DFT results

* reaction RhCl3* + Si* → RhCl2* + SiCl* on Si-terminated MnP-type RhSi(011) (axes b < a < c): RPBE//rev-vdW-DF2 (remark: this method puts whole depositions too far uphill) reaction energy (each species adsorbed separately) -0.53 eV